Computed values

PBEsol ΔSCF on r2SCAN+rVV10 geometries predicts that a surface Hf atom (bonded to 4 F and O, and to 2 N of the adsorbate; 0.1 Å below the adsorbate-free surface's top heavy atom) beside intact adsorbed SiH(NMe2)3 on fluorinated m-HfO2(-111) at a coverage of 18.3 F atoms nm⁻² (coverage 0.76 per nm²) (remark: its lab check passed, but had no case like this; the surface is metastable, as it has a lower form; its calibration, in a metal, may not carry over; a bond of the surface opens; less sure for a transition metal in a compound) has a Hf 4f7/2 binding energy (referenced to the vacuum level of the adsorbate-free surface, calibrated to one measured line) of 24.35 eV.